- ordered Rb2Te0.5Se0.5S2 (Cm, monoclinic): HSE average first-shell bond length around the Rb site 3.734 angstrom